Calculated properties

Within PBE+D3(BJ), a two-dimensional structure of TaWSe4 [Pmmn, no. 59] (2 layers thick) is found to have a vacuum work function of 5.3 eV.

A S-on-Cl substitution (S_Cl) (4-fold site) in Sc2PCl3 [P4/mmm, no. 123] (16.7% S substitution) was studied in r2SCAN meta-GGA (remark: doubtful), where its D(E) averaged from about 0.4 eV below to about 0.4 eV above E_F equals 0.304 states/eV per atom.